compound; system; theory; remark; normal stress along the film's 7.40 Å in-plane cell edge for bulk material under identical strain (compression negative) [GPa]; in-plane stress σ orthogonal to the 7.40 Å cell vector (bulk reference at the same strain, + tensile, − compressive) [GPa]; magnitude of the in-plane shearing stress parallel to the cell's 7.40 Å side in a bulk crystal under identical strain [GPa]; surface stress along the 7.40 Å cell edge (tensile positive) [N/m]; surface stress perpendicular to the 7.40 Å cell edge (tensile positive) [N/m]; absolute in-plane shear surface stress parallel to the 7.40 Å cell edge [N/m]
free-standing Hf0.5Zr0.5O2 slab (parent phase: monoclinic P21/c, orientation: (111), cation layers: 5); Hf and Zr ordered on alternate planes, bare slab biaxially strained by +1.5%; r²SCAN+rVV10; not checked against measurements; 5.65; 3.81; 0.71; 4.24; 2.15; 1.07